Computed values

Ca3MgSi2O8 (Pmc21) | r²SCAN+U | magnetic moment 0.00 μB/atom
pyrochlore yttrium dititanate | r²SCAN+rVV10 | magnetic moment 0.00 μB/atom